{"formula": "Mg2O4Si", "sg": "P-3m1, No. 164", "case": "+1.5% biaxial strain in the (0001) plane, other dimensions held", "xc": "LAK", "computed bandgap [eV]": 5.56, "experiment": "unstrained Mg2O4Si (forsterite, Pnma): optical gap 7.5 eV (single crystal, onset of absorption, possibly excitonic, band gap may be higher, optical transmission)"}
{"formula": "HfN6Nb3V2", "sg": "P3m1, No. 156", "xc": "r2SCAN+SOC", "E_f [eV/atom]": -1.30}
{"formula": "Al3AsPSb", "sg": "Cm, No. 8", "case": "at 0.5 GPa", "xc": "DFT (PBEsol)", "atomic volume [Å³/atom]": 23.8}
{"formula": "CuSi2P3", "sg": "Imm2", "case": "at 6 GPa", "xc": "SOGGA", "atomic volume [Å³/atom]": 16.7}
{"formula": "InLu2O6Sn3", "sg": "C2/m, No. 12", "xc": "hybrid DFT (HSE06)", "E_f [eV/atom]": -2.02}
{"formula": "Al2BiNi3", "sg": "P-6m2, No. 187", "xc": "hybrid DFT (HSE06)", "minimum optical phonon frequency ω_min at the Γ point (imaginary modes negative) [cm⁻¹]": 103.8}
{"formula": "GeSi9", "sg": "R3m, No. 160", "xc": "hybrid DFT (HSE06)", "atomic volume [Å³/atom]": 20.4}
{"formula": "AlAuMo", "sg": "I4mm, No. 107", "case": "on the lattice of NbAuAl", "xc": "DFT (r2SCAN)", "average distance from each atom to its closest neighbor [Å]": 2.758, "mean Mo-site bond distance (CN = 12) [Å]": 2.894}
{"formula": "GeSi2Sn2", "sg": "R-3m, No. 166", "xc": "DFT (PBEsol)", "D(E) averaged from about 0.2 eV below to about 0.2 eV above EF [states/eV per atom]": 0.139}
{"formula": "Cd3SeTe2", "sg": "I-4m2, No. 119", "xc": "PBEsol+D3", "E_f [eV/atom]": -0.39}
{"formula": "low-pressure BMg3N3", "case": "at 4 GPa", "xc": "hybrid DFT (HSE06)", "computed lowest direct band-gap energy E_dir [eV]": 2.646}
{"formula": "NSc2", "sg": "I41/amd, No. 141", "xc": "DFT (PBEsol)", "remark": "without LO-TO splitting", "ω_max(Γ) [cm⁻¹]": 481}